Crystal & Symmetry & Case & Method & Formation energy [eV/atom] & measured \\
\hline
chromium silicide (CrSi$_2$) & P6$_4$22, hexagonal & - & r²SCAN & -0.25 & formation enthalpy = -23.1 kcal/mol (298 K) \\
Mg(OH)$_2$·H$_2$O & P1, triclinic & - & r2SCAN+D3 & -1.56 & - \\
TiCCl$_4$F$_4$ & P-1, triclinic & - & r2SCAN+rVV10 & -1.93 & - \\
iron oxide (Fe$_2$O$_3$) & Pbcn, orthorhombic & - & GGA-PBE & -1.28 & Fe2O3 (haematite, R-3c): formation enthalpy = -824.2 kJ/mol, or -1.708 eV/atom (298.15 K) \\
NiAs-type NiSe & - & - & r2SCAN+rVV10 & -0.36 & NiSe (phase not stated): formation enthalpy = -74.893 kJ/mol \\
Li$_2$Ge$_2$Se$_5$ & C2, monoclinic & - & r²SCAN & -0.68 & - \\
GdNi3B2 & P6/mmm & - & r²SCAN & -0.42 & - \\
CsSrSb & P4/nmm & - & r2SCAN+rVV10 & -1.00 & - \\
CsMnBr$_2$Cl$_2$ & R-3, rhombohedral & - & r²SCAN & -1.52 & - \\
Rb5Co2O7 & Cmce & - & r2SCAN+U & -1.30 & - \\
double perovskite BiF6NaRb2 & - & - & GGA-PBE & -2.64 & - \\
LaSbSiO$_6$ & P2$_1$/m, monoclinic & - & r²SCAN & -2.57 & - \\
OH$_2$I$_2$Cl & C2, monoclinic & treated as non-magnetic & r2SCAN+D4 & -0.57 & - \\
GaNbMoO7 & R3 & - & r²SCAN & -2.33 & - \\
Ba2SrCa4Hg & P4/mmm & - & r²SCAN & -0.14 & - \\
manganese bismuth antimonide (Mn$_4$Bi$_3$Sb) & P6$_3$/mmc, hexagonal & - & r²SCAN & -0.09 & - \\